Calculated properties

r2SCAN+rVV10 gives Cm B4C(010) on Pnnm CaBr2(010) a work of separation W_sep of 0.21 J m⁻², a d_min (film–substrate) of 2.25 Å and a dipole potential step across the interface of -0.32 eV. r2SCAN with HSE06 band edges gives a substitutional yttrium impurity at the barium site (Y_Ba) in BaLa2O4 [Fd-3m] (in the growth environment that most promotes this defect) (remark: further charges may be stable) a ΔH_f (E_F = E_VBM + E_g/2) of -0.21 eV. r2SCAN+rVV10 predicts that GaAlSbAs [R3m] has a square root of the per-axis mean-square displacement (MSD) of Ga at 0 K of 0.045 Å, a square root of the per-axis mean-square displacement (MSD) of Al at 0 K of 0.053 Å, a square root of the per-axis mean-square displacement (MSD) of Sb at 0 K of 0.040 Å and a square root of the per-axis mean-square displacement (MSD) of As at 0 K of 0.042 Å. r2SCAN gives CaIrF6 [R-3] a modulus of the iridium nuclear quadrupole coupling e²Qq/h of 908 MHz and a highest NQR transition frequency for Ir of 454 MHz. r2SCAN predicts that wurtzite-derived Mg2PN3 (remark: signs depend on the cell's orientation) has a d33 coefficient for second-harmonic generation of -0.31 pm/V. r2SCAN+U+rVV10 predicts that Mn(SO4)2 (manganese(IV) sulfate) [P-1] has a Mn 3d electron count per atom (filled states) of 4.8, a normalized first moment of the occupied Mn 3d projected density of states about the VBM of -4.28 eV, a S 3p electron count per atom (filled states) of 1.2, a normalized first moment of the occupied S 3p projected density of states about the VBM of -6.17 eV, an O 2p electron count per atom (filled states) of 4.8 and a normalized first moment of the occupied O 2p projected density of states about the VBM of -3.05 eV. DD-RSH-CAM gives the selenium vacancy (V_Se) in TlPt2Se3 [P-3m1] a (0/1-) level relative to the valence band maximum of 0.65 eV, a (0/1-) level's depth below the conduction band minimum of 0.27 eV, a (1-/2-) level relative to the valence band maximum of 0.86 eV and a (1-/2-) level's depth below the conduction band minimum of 0.06 eV. r2SCAN with spin–orbit coupling gives Ba2Cu2O5 [Pna21] (remark: The undoped crystal's own electrons and holes change the coefficient by 10 μV/K or more up to 10¹⁹ per cm³ at 900 K, and the second set's often at heavier doping and lower temperature too. Those values, of which some even have their sign reversed, hang on the gap, and on giving electrons and holes the same relaxation time. r2SCAN usually makes a gap too narrow; The holes are so heavy that they may hop rather than move in bands, which the calculation assumes) an intrinsic electrical conductivity divided by the relaxation time at 600 K of 3.7e-05 ×10¹⁸ per Ω m s. r2SCAN predicts that Mn4SnO8 [C2/m] has a Weiss temperature θ_W of -296 K. r2SCAN gives CaPtSn3 [I4mm] a principal EFG component V_zz at the Pt site of -7.52 ×10²¹ V/m² and an EFG asymmetry parameter η at the Pt site of 0.00. r2SCAN+rVV10 predicts that CsPuAu2Sb2 [P-3m1] has a mean Bader effective charge Q_B of Cs of 0.73 e, a mean Bader effective charge Q_B of Pu of 1.57 e, a mean Bader effective charge Q_B of Au of -0.83 e and a mean Bader effective charge Q_B of Sb of -0.32 e. r2SCAN gives melt-quenched amorphous Se-Ga (28 at.% Ga, balance Se) a total dielectric constant (electronic + ionic) of 10.789. r2SCAN+rVV10 gives CoSn3Te [P21] a C46 of -2.5 GPa. r2SCAN gives the 197Au Mössbauer effect in BaPt2Au4 [I4/mmm] a ΔE_Q(Au) of 2.76 mm/s, a principal EFG component V_zz at the Au site of 22.6 ×10²¹ V/m² and an EFG asymmetry parameter η at the Au site of 0.98. r2SCAN gives a-Zr-Cu (38 at.% Cu, balance Zr) (remark: a learned potential made the glass; the density missed its lab check) an E-modulus of 57.256 GPa, a mean coordination by solid-angle shells of 12.140 and a mean bond length by solid-angle shells of 3.023 Å. r2SCAN+rVV10 gives the niobium phosphide (001)/cubic tantalum nitride (100) interface (remark: the work of separation and contact potential missed their lab checks) a work of separation W_sep of 1.61 J m⁻² and a contact potential across the interface of 1.40 eV.